Computed values

formula & space group & system & functional & remark & result \\
\hline
Hf3Zr2WSi6C12 & P31m, trigonal & - & r2SCAN meta-GGA & - & crystallographic density Dx 6.508 g/cm3; mean distance to the closest neighbouring atom 1.971 Å; a 5.703 Å; lattice constant c 11.00 Å; average bond length from Zr to its 4 closest atoms 2.166 Å; average bond length from W to its 4 closest atoms 1.969 Å \\
RbNiInCl6 & P312, trigonal & - & r²SCAN+rVV10 & doubtful: it includes the strain energy of another functional's geometry & formation energy from the elements -1.54 eV/atom \\
Cs2SeF4Cl2(101) & I4/m, tetragonal & 11.6 Å slab & HSE06 hybrid DFT & - & IP 6.73 eV \\
Mg5Zn & P-6m2, hexagonal & - & HSE06 hybrid DFT & - & calculated band gap 0.00 eV \\
SrAu2In(10-10) & P6_3/mmc, hexagonal & 12.4 Å slab & HSE06 hybrid DFT & - & DOS near EF (about ±0.2 eV) 0.394 states/eV per atom \\
TiIrO4 & I4_1md, tetragonal & - & DFT (PBEsol) & - & elastic tensor component C44 102.4 GPa; highest Gamma-point phonon wavenumber of the calculated cell 741.4 cm-1; Poisson's ratio (Voigt–Reuss–Hill average) 0.351; longitudinal sound speed in the polycrystalline material 6.835 km s⁻¹; shear sound speed (polycrystalline) 3.276 km s⁻¹; Debye characteristic temperature from elastic data 500.7 K \\
lithium hexachloroiridate(IV) & R-3, rhombohedral & 2D sheet, 1 ML & rVV10 & - & magnetic moment per atom 0.11 μ_B/atom \\
BiAt & C2/m, monoclinic & As_Bi center (3-fold site), on 1 of 12 sublattice sites & r²SCAN+D4 & - & calculated max. energy gap near EF 0.628 eV; calculated ε(lowest unoccupied) − ε(highest occupied) 0.628 eV \\